| compound | theory | conduction band lineup (LaOCl measured from GaGeTe) [eV] |
|---|---|---|
| 1L-LaOCl/1L-GaGeTe | r2SCAN+rVV10 with HSE06 band edges | 1.54 |